Crystal  Symmetry  Case  Method  Voronoi spin population of the atom [electrons]
β-SiC  -  Mo-for-Si substitution (MoSi), 3C polytype, charge +1, spin 1/2, about D2d symmetry, nucleus: Si with 4 C at 1.88 to 1.89 Å, 6.18 Å from the atom with the most spin, mean of 8 alike  r2SCAN on HSE06 geometries  0.001
monoclinic HfO2  P21/c  vanadium (V, which isn't a vacancy) on Hf's site, charge -2, spin 3/2, about C1 symmetry, nucleus: Hf with 7 O at 2.01 to 2.27 Å, 3.11 Å from the atom with the most spin  PBEsol on HSE06 geometries  0.016